DFT results

Task: estimate the r2SCAN shifted to the HSE06 gap result for SrIr2As2 in P3221.
Answer: calculated offset of the absorption onset above the band gap 0.04 eV, direct-transition absorption onset at α = 10 × 10⁴ cm⁻¹ 0.64 eV, α_direct at λ = 589 nm 63 per μm and ideal solar cell efficiency η (thickness L = 0.5 μm, direct absorption) 13.3 %

Task: estimate the r2SCAN result for Ti2W3Si4 in P21/c.
Answer: R(450 nm) 44 %, R(550 nm) 47 %, R(633 nm) 52 % and R(650 nm) 53 %

Task: estimate the r2SCAN result for the Ag-Au-In compound AgAuIn in #107.
Answer: (ρλ)_max (worst transport axis) 11.1 ×10⁻¹⁶ Ω m²

Task: estimate the r2SCAN result for the Y-Sc-Mg compound YSc2Mg6 in #191.
Answer: mean net atomic charge of Y from Bader analysis 0.46 e and mean net atomic charge of Sc from Bader analysis 0.40 e

Task: estimate the r2SCAN result for silver rhodium selenide (AgRhSe4) in #10.
Answer: CIE 1976 lightness 75, a* coordinate in CIELAB color space 2, b* value 4 and C* value in CIELAB color space 4

Q: What does r2SCAN+rVV10 give for chromium rhodium telluride (CrRhTe4) in #10?
A: The (ρλ)_max (worst transport axis) is 47.3 ×10⁻¹⁶ Ω m².

Task: estimate the r2SCAN result for titanium silver nitride (Ti2AgN) in #59.
Answer: interband imaginary permittivity ε″ at 0.5 eV 57, interband imaginary permittivity ε″ at 0.75 eV 43, interband imaginary permittivity ε″ at 1 eV 39, interband imaginary permittivity ε″ at 1.25 eV 31, interband imaginary permittivity ε″ at 1.5 eV 31 and interband imaginary permittivity ε″ at 2 eV 18

Task: estimate the r2SCAN result for the Ti-Ag-Zn compound TiAgZn4 in #191.
Answer: R(450 nm) 40 %, R(550 nm) 46 %, R(633 nm) 49 % and R(650 nm) 49 %

Task: estimate the r2SCAN result for gadolinium aluminum sulfide (Gd3AlS6) in #36.
Answer: m_h* (∥ c) 0.62 mₑ, m_h* (∥ a) 7.1 mₑ and hole effective mass along the b axis 13 mₑ

Q: What does r2SCAN give for TiTaIr2 in P4/mmm?
A: The C11 is 471 GPa, the C12 is 129 GPa, the C13 is 211 GPa, the C33 is 418 GPa, the C44 is 115 GPa and the C66 is 75.5 GPa.

Task: estimate the r2SCAN result for calcium niobium nickel arsenide (Ca2NbNi3As4) in #115.
Answer: (ρλ)_max (worst transport axis) 56.1 ×10⁻¹⁶ Ω m²

Q: What does r2SCAN give for ytterbium rhenium oxide (Yb5Re2O12) in #12?
A: The Yb 5d orbital occupancy per atom is 1.1, the occupied Yb 5d band center relative to the Fermi level is -4.34 eV, the Yb 4f orbital occupancy per atom is 13.2, the occupied Yb 4f band center relative to the Fermi level is -1.75 eV, the Re 5d orbital occupancy per atom is 4.4 and the occupied Re 5d band center relative to the Fermi level is -5.52 eV.

Task: estimate the r2SCAN+rVV10 result for NaTlO in Pmmn.
Answer: ΔH_f -1.07 eV atom⁻¹

Task: estimate the r2SCAN result for CaPtGe2Si in #107.
Answer: calcium electric field gradient (V_zz) 1.33 ×10²¹ V/m², Ca-site field-gradient asymmetry parameter 0.00, Ca quadrupolar coupling constant C_Q (absolute value) 1.31 MHz, highest zero-field quadrupole resonance frequency of the Ca nuclei 0.281 MHz, germanium electric field gradient (V_zz) 9.66 ×10²¹ V/m² and Ge-site field-gradient asymmetry parameter 0.55

Task: estimate the r2SCAN+rVV10 result for C12H20CoN6O8S2 in #12.
Answer: cobalt electric field gradient (V_zz) 11.8 ×10²¹ V/m², Co-site field-gradient asymmetry parameter 0.74, Co quadrupolar coupling constant C_Q (absolute value) 120 MHz, highest zero-field quadrupole resonance frequency of the Co nuclei 24.3 MHz, sulfur electric field gradient (V_zz) 21.4 ×10²¹ V/m² and S-site field-gradient asymmetry parameter 0.11

Task: estimate the r2SCAN result for the U-Mn-Al compound UMnAl2 in #63.
Answer: ΔH_f -0.28 eV atom⁻¹